| Formula | Case | Theory | Remark | Result |
|---|---|---|---|---|
| bare Cu(111) | ordered monolayer of the carboxylic acid C12H24O2 (R-COOH → RCOO* + ½ H2, R = undecyl), 5.21 molecules per nm², 2 per cell | optB88-vdW on rev-vdW-DF2 geometries | this kind of calculation missed its lab check; such changes were mostly too negative; noisy by about 0.05 eV | change in work function on coating -0.96 eV |
| bare rutile TiO2(110) | ordered monolayer of the thiol C8H18S (R-SH → RS* + H*, R = octyl, H* on a surface anion), packing density 5.23 molecules/nm², 2 per supercell | r2SCAN+rVV10 on rev-vdW-DF2 geometries | this kind of calculation missed its lab check; sensitive to the slab's thickness; such changes were mostly too negative; not every molecule is bonded to the surface; protons moved, so the layer isn't quite the equation's product | change in work function on coating (the step in the vacuum level, with no band bending) -1.60 eV |
| HfO2(-111) (monoclinic, clean surface) | ordered monolayer of the thiol C12H10S (R-SH → RS* + H*, R = biphenyl-4-yl, H* on a surface anion), packing density 2.29 molecules/nm², 1 per supercell | r2SCAN+rVV10 on rev-vdW-DF2 geometries | this kind of calculation missed its lab check; such changes were mostly too negative | change in work function on coating (the step in the vacuum level, with no band bending) -0.63 eV |
| clean Cu2O(111) surface | ordered monolayer of the amine C18H39N (R-NH2 → RNH2*, R = octadecyl), packing density 4.84 molecules/nm², 3 per supercell | optB88-vdW on rev-vdW-DF2 geometries | this kind of calculation missed its lab check; such changes were mostly too negative; a non-stoichiometric surface may be more stable; not every molecule is bonded to the surface; includes a rearrangement of the surface | change in work function on coating (the step in the vacuum level, with no band bending) -2.56 eV |
| clean W(110) | ordered monolayer of the amine C10H6F17N (R-NH2 → RNH2*, R = 1H,1H,2H,2H-perfluorodecyl), packing density 3.54 molecules/nm², 1 per supercell | rev-vdW-DF2 | this kind of calculation missed its lab check; such changes were mostly too negative | change in work function on coating -1.36 eV |
| OH-terminated α-Al2O3(0001) with a bridging OH density of 15.3 nm⁻² | ordered monolayer of the aminosilane C15H35NSi (O-H* + R-SiMe2(NMe2) → O-SiMe2R* + HNMe2, R = undecyl), packing density 3.41 molecules/nm², 2 per supercell | r2SCAN+rVV10 on rev-vdW-DF2 geometries | this kind of calculation missed its lab check; such changes were mostly too negative | change in work function on coating (the step in the vacuum level, with no band bending) 0.51 eV |
| clean Ru(0001) | ordered monolayer of the phosphonic acid C12H27O3P (R-PO(OH)2 → RPO3* + H2, R = dodecyl), packing density 4.54 molecules/nm², 2 per supercell | r2SCAN+rVV10 on rev-vdW-DF2 geometries | this kind of calculation missed its lab check; such changes were mostly too negative | change in work function on coating -1.10 eV |
| bare Mo(110) | ordered monolayer of the carboxylic acid C12H24O2 (R-COOH → RCOO* + ½ H2, R = undecyl), 4.09 molecules per nm², 2 per cell | optB88-vdW on rev-vdW-DF2 geometries | this kind of calculation missed its lab check; such changes were mostly too negative; noisy by about 0.05 eV; a carboxylate has bent over, and binds through its carbon too | change in work function on coating -0.69 eV |
| clean TiN(100) surface | ordered monolayer of the carboxylic acid C13H10O2 (R-COOH → RCOO* + ½ H2, R = biphenyl-4-yl), packing density 4.48 molecules/nm², 2 per supercell | optB88-vdW on rev-vdW-DF2 geometries | this kind of calculation missed its lab check; such changes were mostly too negative; noisy by about 0.05 eV | change in work function on coating -0.17 eV |
| bare wurtzite ZnO(10-10) | ordered monolayer of the phosphonic acid C12H27O3P (R-PO(OH)2 → RPO3H* + H*, R = dodecyl, H* on a surface anion), packing density 2.39 molecules/nm², 2 per supercell | rev-vdW-DF2 | this kind of calculation missed its lab check; such changes were mostly too negative | change in work function on coating (the step in the vacuum level, with no band bending) -0.47 eV |
| hydroxylated α-quartz SiO2(0001) (9.7 geminal silanols/nm²) | ordered monolayer of the aminosilane C14H16F17NSi (O-H* + R-SiMe2(NMe2) → O-SiMe2R* + HNMe2, R = 1H,1H,2H,2H-perfluorodecyl), packing density 1.95 molecules/nm², 2 per supercell | BEEF-vdW on rev-vdW-DF2 geometries | this kind of calculation missed its lab check; such changes were mostly too negative | change in work function on coating (the step in the vacuum level, with no band bending) -0.21 eV |